{"compound": "η2-AlCu(010)", "system": "slab: large", "method": "BEEF-vdW, on RPBE's structures", "E_ads(Cl) from BEEF-vdW [eV]": -1.61, "ΔE_OH* (BEEF-vdW) [eV]": -1.65, "BEEF-vdW adsorption energy of Cl relative to that of OH [eV]": 0.047}
{"compound": "In3Au4Li2(100)", "space_group": "C2/m", "system": "slab: large", "method": "BEEF-vdW, on RPBE's structures", "remark": "relaxed again to a volume 8% larger than its try's", "E_ads(Cl) from BEEF-vdW [eV]": -1.26}